Computed values

Q: What does DFT-r2SCAN give for Mn2CoGa [F-43m] (+1.2% biaxial strain in the (001) plane)?
A: The volume is 13 Å³ per atom.

Q: What does PET-MAD-S 1.6 (machine-learned potential) give for CsBrCl [C2/m]?
A: The volume is 42 Å³ per atom.

Q: What does DFT-PBEsol give for Pt₃BaO₆ [Cmmm, #65]?
A: The formation energy is -1.0 eV per atom.

Task: estimate the SCAN result for In₃CuAs₂Se₂ [P4̄m2, #115].
Answer: theoretical band gap 0.0 eV